Relaxed structures from a DFT study of these cases:
- tetrakis(dimethylamido)hafnium adsorbed on a full inhibitor layer of butylphosphonic acid (bound by BuPO3H2 + OH* → PC4H10O3* + H2O; 1.4 per nm²) on amorphous WO3 with 4.1 OH per nm² (a model of tungsten's native oxide)
- the reaction [C4H9O3P]H* + Hf(NMe2)4 → [C4H9O3P]Hf(NMe2)3* + HNMe2 (Hf(NMe2)4 = tetrakis(dimethylamido)hafnium) at a full inhibitor layer of butylphosphonic acid (bound by BuPO3H2 + OH* → PC4H10O3* + H2O; 1.4 per nm²) on amorphous WO3 with 4.1 OH per nm² (a model of tungsten's native oxide)
- the reaction O-H* + Hf(NMe2)4 → O-Hf(NMe2)3* + HNMe2 (Hf(NMe2)4 = tetrakis(dimethylamido)hafnium) at a full inhibitor layer of butylphosphonic acid (bound by BuPO3H2 + OH* → PC4H10O3* + H2O; 1.4 per nm²) on amorphous WO3 with 4.1 OH per nm² (a model of tungsten's native oxide)
- the reaction Hf(NMe2)4 → HfC8H24N4(H2)* (in which the surface's O-H bond parts, with what it took from the surface in brackets; Hf(NMe2)4 = tetrakis(dimethylamido)hafnium) at a full inhibitor layer of butylphosphonic acid (bound by BuPO3H2 + OH* → PC4H10O3* + H2O; 1.4 per nm²) on amorphous WO3 with 4.1 OH per nm² (a model of tungsten's native oxide)
- tetrakis(dimethylamido)hafnium adsorbed on a full inhibitor layer of butylphosphonic acid (bound by BuPO3H2 + OH* → PC4H10O3* + H2O; 1.4 per nm²), less one molecule per cell, on amorphous WO3 with 4.1 OH per nm² (a model of tungsten's native oxide)
- the reaction O-H* + Hf(NMe2)4 → O-Hf(NMe2)3* + HNMe2 (Hf(NMe2)4 = tetrakis(dimethylamido)hafnium) at a full inhibitor layer of butylphosphonic acid (bound by BuPO3H2 + OH* → PC4H10O3* + H2O; 1.4 per nm²), less one molecule per cell, on amorphous WO3 with 4.1 OH per nm² (a model of tungsten's native oxide)
- the reaction Hf(NMe2)4 → HfC8H24N4(H2)* (in which the surface's O-H bond parts, with what it took from the surface in brackets; Hf(NMe2)4 = tetrakis(dimethylamido)hafnium) at a full inhibitor layer of butylphosphonic acid (bound by BuPO3H2 + OH* → PC4H10O3* + H2O; 1.4 per nm²), less one molecule per cell, on amorphous WO3 with 4.1 OH per nm² (a model of tungsten's native oxide)
- the reaction [C4H9O3P]H* + Hf(NMe2)4 → [C4H9O3P]Hf(NMe2)3* + HNMe2 (Hf(NMe2)4 = tetrakis(dimethylamido)hafnium) at a full inhibitor layer of butylphosphonic acid (bound by BuPO3H2 + OH* → PC4H10O3* + H2O; 1.4 per nm²), less one molecule per cell, on amorphous WO3 with 4.1 OH per nm² (a model of tungsten's native oxide)

They can include metastable forms and reference structures, such as a clean host or a free molecule. Learned potentials proposed many of the starting structures, and made any amorphous part.

A slab (C12H39HfN4O77PW24), relaxed in r2SCAN+rVV10 with the first 41 atoms held:
158
Lattice="13 0 0 -6.5 11.2583 0 0 0 30" pbc="T T F"
O 9.265 6.312 6
O 4.03 7.802 6.834
O 5.083 1.396 6.901
O 6.802 7.093 6.995
W 8.525 6.497 7.505
O 9.619 2.319 7.848
W 5.19 7.299 7.954
O -4.59 11.031 8.09
O 8.461 4.839 8.161
O -3.351 7.589 8.39
W 5.209 1.922 8.495
O -0.436 8.037 8.541
O 4.078 3.421 8.591
O 6.772 2.964 8.651
O 0 2.267 8.779
O 4.562 5.848 8.786
O 1.914 5.646 9.039
W 8.707 3.062 9.056
O 5.324 8.605 9.173
O 6.236 0.538 9.312
O -2.498 9.727 9.434
O 3.776 1.086 9.534
O 7.17 6.813 9.628
W -1.751 8.041 9.59
W 3.143 4.679 9.686
W -3.952 10.958 9.659
O -5.116 9.355 10.006
O -2.032 6.262 10.066
O 8.383 1.628 10.191
O 9.856 3.882 10.182
O 2.038 3.284 10.321
W 0.402 2.379 10.408
O 1.269 0.734 10.642
W 6.707 8.163 10.662
O -0.513 4.042 10.75
W 7.045 0.512 11.014
O 11.819 1.503 11.228
O 2.555 7.682 11.188
O 1.342 10.29 11.179
O 3.686 5.254 11.291
O -0.996 8.367 11.286
O 5.678 9.836 11.333
W -1.926 4.958 11.415
O 5.251 7.309 11.642
O 5.386 0.173 11.744
O -3.497 10.372 11.762
O 9.222 5.714 11.961
O 7.716 7.862 12.202
W 5.099 11.244 12.215
O -1.013 6.093 12.45
W 3.569 7.043 12.379
O 7.277 1.66 12.534
O 3.258 1.678 12.552
O 0.637 2.639 12.737
O 10.567 3.708 12.744
O 3.444 11.007 12.719
W 3.878 0.141 12.913
W -0.74 8.166 13.217
W 8.771 6.767 13.333
O -2.73 7.716 13.278
O 1.012 8.795 13.327
O 2.292 6.086 13.521
O 3.586 8.481 13.573
O -1.401 9.71 13.678
O 6.063 11.244 13.699
O 7.234 5.876 14.042
O 4.592 5.854 14.091
O 5.284 0.942 14.22
W 6.785 1.886 14.333
O 6.097 3.487 14.341
O 2.617 3.56 14.329
W 0.779 3.131 14.409
W 2.334 9.768 14.399
O 7.948 0.054 14.482
O 8.671 2.879 14.503
O 9.705 5.459 14.504
O -3.742 10.926 14.47
W 10.229 3.701 14.605
O -0.768 4.064 14.586
O 10.98 1.82 14.844
O -0.602 7.323 14.826
O -4.696 8.137 14.862
W 2.984 5.278 15.095
O 0.556 1.681 15.417
W 6.033 5.492 15.408
O 3.97 10.501 15.384
H -0.848 6.663 15.546
W -4.593 9.764 15.572
W 11.815 0.429 15.663
O 1.269 4.562 15.913
O 1.806 9.034 15.857
O 4.362 4.655 16.136
O 6.75 10.362 16.052
O 6.982 1.806 16.247
O 2.673 6.701 16.196
H 2.132 7.534 16.183
H 0.524 5.099 16.333
O 6.043 6.962 16.26
O 10.384 3.926 16.505
H 7.099 3.515 16.633
O 7.046 4.498 16.618
H 7.497 1.108 16.666
O -0.85 5.737 16.864
O -3.65 9.632 16.982
H 8.681 6.186 17.136
O 11.698 0.95 17.322
H 2.863 1.253 17.402
H 0.929 2.522 17.507
H -3.076 7.363 17.544
H 9.443 1.975 17.615
P -1.745 4.738 17.563
H 1.52 0.198 17.938
C -3.755 6.619 17.965
C 2.13 1.059 18.194
H 8.556 0.666 18.442
N 1.259 2.219 18.42
H 2.928 3.543 18.383
O -0.981 3.692 18.356
H 7.754 8.093 18.377
C 9.017 1.666 18.568
C -2.935 5.521 18.635
H 5.756 9.387 18.75
H 8.194 2.359 18.809
H 6.69 5.847 18.812
C 8.283 7.31 18.929
C 2.031 3.344 18.98
H 1.411 4.238 18.996
H 9.436 4.714 19.023
H 4.293 10.347 19.041
H 2.671 0.823 19.109
Hf -0.915 1.841 19.431
H -2.366 5.919 19.484
C 5.226 10.005 19.492
N 10.015 1.648 19.603
C 7.257 6.387 19.573
H -4.137 7.825 19.704
H -5.142 10.066 19.944
N 6.026 11.131 19.934
H 2.326 3.097 20
H 7.725 5.65 20.23
H 6.551 6.959 20.178
H 4.975 9.346 20.336
H -0.323 4.644 20.537
C -5.78 10.671 20.605
H 8.935 0.324 20.846
C 9.418 1.314 20.878
H 1.313 0.254 20.97
H 8.641 2.041 21.162
N -0.435 2.663 21.247
C -0.252 4.087 21.47
H 6.972 10.036 21.47
H 10.167 1.295 21.669
H 0.73 4.3 21.92
H -1.012 4.481 22.161
H 12.468 0.894 22.38
C -0.355 1.961 22.513
H 0.63 2.093 22.987
H -1.103 2.342 23.224

A slab (C10H32HfN3O77PW24), relaxed in r2SCAN+rVV10 with the first 41 atoms held:
148
Lattice="13 0 0 -6.5 11.2583 0 0 0 30" pbc="T T F"
O 9.265 6.312 6
O 4.03 7.802 6.834
O 5.083 1.396 6.901
O 6.802 7.093 6.995
W 8.525 6.497 7.505
O 9.619 2.319 7.848
W 5.19 7.299 7.954
O -4.59 11.031 8.09
O 8.461 4.839 8.161
O -3.351 7.589 8.39
W 5.209 1.922 8.495
O -0.436 8.037 8.541
O 4.078 3.421 8.591
O 6.772 2.964 8.651
O 0 2.267 8.779
O 4.562 5.848 8.786
O 1.914 5.646 9.039
W 8.707 3.062 9.056
O 5.324 8.605 9.173
O 6.236 0.538 9.312
O -2.498 9.727 9.434
O 3.776 1.086 9.534
O 7.17 6.813 9.628
W -1.751 8.041 9.59
W 3.143 4.679 9.686
W -3.952 10.958 9.659
O -5.116 9.355 10.006
O -2.032 6.262 10.066
O 8.383 1.628 10.191
O 9.856 3.882 10.182
O 2.038 3.284 10.321
W 0.402 2.379 10.408
O 1.269 0.734 10.642
W 6.707 8.163 10.662
O -0.513 4.042 10.75
W 7.045 0.512 11.014
O 11.819 1.503 11.228
O 2.555 7.682 11.188
O 1.342 10.29 11.179
O 3.686 5.254 11.291
O -0.996 8.367 11.286
O 5.673 9.834 11.309
W -1.93 4.958 11.419
O 5.257 7.305 11.636
O 5.388 0.174 11.748
O -3.494 10.377 11.768
O 9.226 5.728 11.969
O 7.72 7.872 12.203
W 5.093 11.234 12.2
W 3.57 7.041 12.379
O 7.274 1.666 12.529
O -1.017 6.095 12.451
O 3.262 1.676 12.562
O 10.568 3.712 12.733
O 3.438 10.991 12.696
O 0.65 2.656 12.751
W 3.88 0.139 12.929
W -0.747 8.16 13.216
W 8.767 6.778 13.343
O -2.728 7.724 13.294
O 1.013 8.771 13.312
O 2.31 6.061 13.502
O 3.588 8.471 13.571
O -1.387 9.712 13.678
O 6.063 11.215 13.676
O 7.239 5.889 14.043
O 4.614 5.849 14.084
O 5.292 0.944 14.226
W 6.794 1.888 14.335
W 0.782 3.125 14.434
O 2.639 3.527 14.361
O 6.107 3.489 14.36
W 2.316 9.752 14.381
O 7.944 0.045 14.459
O 8.671 2.887 14.479
O 9.711 5.46 14.511
O -3.73 10.923 14.496
W 10.229 3.701 14.604
O -0.782 4.045 14.592
O 10.962 1.805 14.776
O -0.596 7.32 14.83
O -4.697 8.159 14.876
W 3.012 5.256 15.084
O 3.964 10.475 15.331
O 0.512 1.67 15.416
W 6.045 5.502 15.423
H -0.848 6.642 15.521
W 11.779 0.423 15.625
W -4.618 9.784 15.6
O 1.265 4.604 15.848
O 1.792 9.033 15.846
O 4.391 4.66 16.143
O 6.72 10.388 16.056
O 7.044 1.809 16.245
O 2.711 6.698 16.169
H 2.13 7.497 16.179
H 0.512 5.117 16.298
O 6.047 6.977 16.263
O 10.38 3.876 16.508
H 7.576 1.11 16.642
H 7.17 3.55 16.632
O 7.096 4.53 16.617
O -0.822 5.671 16.86
O -3.726 9.656 17.042
O 11.505 0.92 17.277
H 8.881 6.251 17.357
P -1.651 4.608 17.542
H -2.794 7.287 17.873
O -0.807 3.498 18.169
C -3.515 6.545 18.222
H 9.412 0.115 18.25
H 6.304 9.47 18.553
C -2.756 5.323 18.747
H 8.028 1.106 18.772
H 6.818 5.989 18.866
H 8.183 8.106 18.869
C 8.941 0.592 19.113
H 9.565 4.525 19.063
H 4.743 10.059 19.131
H -4.623 10.766 19.208
Hf 11.81 1.776 19.311
C 8.582 7.175 19.28
C 5.805 9.993 19.38
N 12.87 0.046 19.62
H -2.143 5.59 19.616
C 7.429 6.284 19.722
N 9.841 1.527 19.762
H 2.115 11.055 19.799
C -5.235 11.229 19.996
H 0.206 4.626 20.12
H -3.81 7.463 20.146
H 1.662 0.967 20.199
H 7.781 5.373 20.212
H 5.896 9.355 20.272
H 6.784 6.804 20.433
H 8.277 2.756 20.478
C 9.158 2.21 20.848
N -0.484 2.819 20.923
H -5.103 10.62 20.904
C 0.116 4.123 21.082
H 9.824 2.924 21.333
H 1.122 4.049 21.52
H 8.801 1.5 21.608
H -0.475 4.762 21.757
H 12.009 1.128 22.079
C -0.531 2.114 22.193
H 0.475 1.966 22.612
H -1.118 2.673 22.938
